{"compound": "Zr3Ni2AuZn3", "space_group": "P-62m, #189", "method": "DFT (r2SCAN)", "average Bader volume per Zr atom [Å³]": 14.4, "average Bader volume per Ni atom [Å³]": 18.0, "average Bader volume per Au atom [Å³]": 22.2, "average Bader volume per Zn atom [Å³]": 15.2}
{"compound": "C17H13BrClNO", "space_group": "P-1", "method": "r2SCAN+rVV10", "average Bader volume per C atom [Å³]": 10.1, "average Bader volume per H atom [Å³]": 5.5, "average Bader volume per O atom [Å³]": 15.5, "average Bader volume per N atom [Å³]": 13.6, "average Bader volume per Br atom [Å³]": 36.1, "average Bader volume per Cl atom [Å³]": 30.7}
{"compound": "Y3Mg7", "space_group": "C2/m, #12", "method": "DFT (r2SCAN)", "average Bader volume per Y atom [Å³]": 23.7, "average Bader volume per Mg atom [Å³]": 26.4}
{"compound": "Bi(SO3)F", "space_group": "P21/m", "method": "DFT (r2SCAN)", "average Bader volume per Bi atom [Å³]": 18.5, "average Bader volume per S atom [Å³]": 14.5, "average Bader volume per O atom [Å³]": 16.3, "average Bader volume per F atom [Å³]": 17.6}